{"compound": "InNb2S4", "space_group": "Imm2", "method": "DFT (r2SCAN)", "computed energy gap [eV]": 0.00}
{"compound": "Pu₃KCs₄O₁₂", "space_group": "Immm, orthorhombic", "method": "DFT (r2SCAN)", "m_h* (∥ b) [m0]": 2.2, "effective mass of holes in the c direction [m0]": 14, "m*_h,a [m0]": 36}
{"compound": "Mg₁₅La", "space_group": "P-6m2, hexagonal", "method": "DFT (r2SCAN)", "bulk resistivity times mean free path along the axis where the product is largest [×10⁻¹⁶ Ω m²]": 39.3}
{"compound": "Rb3PbZn2F9", "space_group": "P-3m1", "method": "DFT (r2SCAN)", "electron band mass [m0]": 0.54}
{"compound": "Zn₂SrBaF₈", "space_group": "I-4, tetragonal", "method": "DFT (r2SCAN)", "in-plane (ab) hole effective mass [m0]": 7.7, "effective mass of holes in the c direction [m0]": 4.0}
{"compound": "C4H12N2O8SeU", "space_group": "C2/m", "method": "r2SCAN + spin-orbit coupling", "r2SCAN band gap with spin-orbit coupling [eV]": 2.36}
{"compound": "Co₂TiZr₂Sc", "space_group": "Ibam, orthorhombic", "method": "DFT (r2SCAN)", "reflectivity (450 nm) [%]": 53, "reflectivity (550 nm) [%]": 54, "reflectivity (633 nm) [%]": 54, "reflectivity (650 nm) [%]": 54}
{"compound": "PaNaBr₆", "space_group": "C2/m, monoclinic", "method": "r2SCAN+rVV10", "m_h* (12° from c) [m0]": 2.9, "m_h* (∥ b) [m0]": 5.6, "m* of holes at 12° from the normal to (100) [m0]": 7.0}
{"compound": "Co₂UP₂", "space_group": "P4/nmm, tetragonal", "method": "DFT (r2SCAN)", "shear modulus μ [GPa]": 95.4, "E [GPa]": 243, "transverse contraction ratio": 0.27, "density ρ [g/cm^3]": 9.97, "modulus of hydrostatic compression [GPa]": 179, "universal elastic anisotropy (A_U)": 0.13}
{"compound": "C₁₃H₁₄O₇", "space_group": "C2/c, monoclinic", "method": "r2SCAN+rVV10", "electron DOS mass m_de [m0]": 7.8, "CB effective density of states at 300 K [per cm³]": 5.5e+20, "splitting between the lowest and second-lowest conduction bands [eV]": 0.14, "hole effective mass m_h* [m0]": 27, "hole density-of-states effective mass [m0]": 19, "effective density of states at the valence band edge at 300 K [per cm³]": 2.1e+21}
{"compound": "Zn₂LaGe₂", "space_group": "I4/mmm, tetragonal", "method": "DFT (r2SCAN)", "average volume of lanthanum atoms by Bader partitioning [Å3]": 22.9, "average volume of zinc atoms by Bader partitioning [Å3]": 16.5, "average volume of germanium atoms by Bader partitioning [Å3]": 22.0}
{"compound": "YSc3Mg2", "space_group": "P4/mmm", "method": "DFT (r2SCAN)", "slope of ln(magnetic moment) vs. ln(volume)": 0.02, "modulus of hydrostatic compression [GPa]": 48.5}